DFT results

| crystal | symmetry | case | method | result |
|---|---|---|---|---|
| ScIn2AlO6 | R3 | at 15 GPa | DFT-PBEsol | mean atomic volume 10.5 Å³/atom |
| ordered Ga0.5Al0.5N | P-4m2, tetragonal | - | PET-OMAD-S+D3(BJ) (machine-learned potential) | bulk modulus 195 GPa |